First-principles data

* P-doped InGaZnO₄ (R3m, 11.1% of Zn sites substituted, 1.4×10²¹ cm⁻³), crystal with Ga and Zn in separate layers, periodic array of neutral dopants, at the undoped r2SCAN lattice, site symmetry m, no spin-orbit coupling: LAK on r²SCAN geometries (remark: the same calculation in HSE06 missed its lab check; the host is distorted throughout the cell; another form is close in energy, and other methods may prefer it) optical effective mass of the electrons 0.515 m_e, unscreened plasma energy 1.91 eV
* α-Ga₂O₃ (R-3c) with H/(H+O) = 2.08% (1.3×10²¹ cm⁻³), periodic array of neutral dopants, at the undoped r2SCAN lattice, no spin-orbit coupling: LAK on r²SCAN geometries (remark: the same calculation in HSE06 missed its lab check; the mass is rough, as the band is strongly mixed) optical effective mass of the electrons 0.675 m_e, unscreened plasma energy 1.63 eV
* cubic ZnS (F-43m) with Al/(Al+Zn) = 6.25% (1.6×10²¹ cm⁻³), periodic array of neutral dopants, at the undoped r2SCAN lattice, no spin-orbit coupling: HSE06 on r²SCAN geometries (remark: this method missed its lab check; the sampled k-points may miss some valleys) optical effective mass of the electrons 0.472 m_e, unscreened plasma energy 2.16 eV
* SnO2 (P42/mnm) with I on 2.08% of the O sites (1.1×10²¹ cm⁻³), periodic array of neutral dopants, at the undoped r2SCAN lattice, site symmetry m, no spin-orbit coupling: r2SCAN (remark: the same calculation in HSE06 missed its lab check; another form is close in energy, and other methods may prefer it) optical effective mass of the electrons 0.408 m_e, unscreened plasma energy 1.97 eV
* diamond (Fd-3m structure) in which antimony substitutes for 3.12% of the carbon atoms (5.5×10²¹ impurities per cubic centimeter), periodic array of neutral dopants, at the undoped r2SCAN lattice, no spin-orbit coupling: HSE06 on r²SCAN geometries (remark: this method missed its lab check) optical effective mass of the electrons 0.504 m_e, unscreened plasma energy 3.89 eV
* F-43m BAs with [Ge_B] = 2.3×10²¹ cm⁻³ (6.25% of B sites), periodic array of neutral dopants, at the undoped r2SCAN lattice, no spin-orbit coupling: HSE06 on r²SCAN geometries (remark: this method missed its lab check) optical effective mass of the electrons 0.386 m_e, unscreened plasma energy 2.86 eV